r2SCAN+U gives K2CoCl2F2 (C2/m) a site moments (Co) of 2.54 μB, a site moments (Cl) of 0.05 μB and a site moments (F) of 0.04 μB.
r2SCAN predicts that FePd6Ag (P4/mmm) has a site moments (Fe) of 3.56 μB.
r2SCAN+U gives Li4Co3Mn(PO4)4 (Pm) a site moments (Mn) of 4.22 μB.
r2SCAN gives ScZrVNi3 (R3m) a site moments (Zr) of 0.05 μB, a site moments (V) of 0.79 μB and a site moments (Ni) of 0.22 μB.
r2SCAN gives RbLiNpO3 (Cmcm) a site moments (Np) of 2.62 μB.
r2SCAN+rVV10 predicts that K3La3PaS8 (R-3m) has a site moments (Pa) of 0.90 μB.
r2SCAN predicts that CeCo9Ge4 (I4/mcm) has a site moments (Ce) of 0.69 μB.
r2SCAN gives KEuPd4 (F-43m) a site moments (Eu) of 6.78 μB and a site moments (Pd) of -0.06 μB.
r2SCAN predicts that MgNiIr4Ga2 (P4/mmm) has a site moments (Ni) of 1.16 μB and a site moments (Ir) of 0.24 μB.
r2SCAN+U+rVV10 gives Tl2MnBr5 (Cm) a site moments (Mn) of 3.98 μB.
r2SCAN+U gives Fr2WF7 (C2/c) a site moments (W) of 0.46 μB.
r2SCAN gives Na3MnPu3S8 (R-3m) a site moments (Mn) of 3.94 μB and a site moments (Pu) of 4.52 μB.
r2SCAN gives FeAlAm3S7 (P63) a site moments (Fe) of -3.64 μB and a site moments (Am) of 5.97 μB.
r2SCAN+rVV10 predicts that USnSe3 (P21/m) has a site moments (U) of 2.00 μB.
r2SCAN gives Ce6Mg23C (Fm-3m) a site moments (Ce) of 0.98 μB and a site moments (C) of -0.11 μB.
r2SCAN+rVV10 gives EuGeBr4 (C2) a site moments (Eu) of 6.88 μB.